First-principles data

formula & case & functional & remark & result \\
\hline
Mo(110) (clean surface) & MoOCl4 adsorbed on a full inhibitor layer of aniline (bound by aniline → C6H6N* + ½ H2; 2.6 per nm²), 1.54 nm² cell, gas at 10 Pa & transition-state theory on optB88-vdW//r²SCAN+rVV10 & not checked against measurements; each molecule is taken to wait as the bound ion; the adsorbed precursor is ionized, so this holds only at about one per cell; with estimated vibrations & log₁₀ of the equilibrium fractional surface coverage of the undissociated molecule at 400 °C, reactions excluded 0.0 \\
non-crystalline In–Ga–Zn oxide with [In]:[Ga]:[Zn] = 1:3:2 & H atom (neighbours Ga at 1.62 Å (which has 3 O), Zn at 2.16 Å (5 O), Zn at 2.18 Å (4 O); nearest O at 2.56 and 2.59 Å) at an O vacancy holding one H (charge +1; as H on metal; the missing O was bonded to 1 Ga and 3 Zn; nearest metals Ga at 1.7 Å, Zn at 2.1 Å, Zn at 2.1 Å, Zn at 2.3 Å and Ga at 3.0 Å) & HSE06 on r²SCAN geometries & such values missed their lab check, which had only other elements; a learned potential made the glass & C_Q(²H) 0.059 MHz; electric field gradient asymmetry parameter 0.11 \\